crystal  system  functional  remark  vacuum-referenced C 1s binding-energy shift (work function of the adsorbate-free surface added) vs. C bonded to H, 2 C and Ru in gas-phase bis(cyclopentadienyl)ruthenium [eV]  initial-state part of the C 1s shift (relative to C bonded to H, 2 C and Ru in gaseous RuCp2, after adding the adsorbate-free surface's work function) [eV]  final-state (screening) part of the C 1s shift (relative to C bonded to H, 2 C and Ru in gaseous RuCp2, after adding the adsorbate-free surface's work function) [eV]
bare W(110)  C atom (bonded to H and 2 C, and to W of the surface; C-C 1.50 to 1.52 Å, C-surface W 2.24 Å; one of 2 alike) of intact adsorbed RuCp2, coverage 0.88 per nm²  r²SCAN ΔSCF on r²SCAN+rVV10 geometries  not checked against measurements; partly dissociated, with a bond stretched by over 18%  -1.45  1.25  -2.70